Computed values

LiBeB$_5$As [C2/m] was studied in HSE06, where its computed direct gap E$_g$^dir equals 3.35 eV.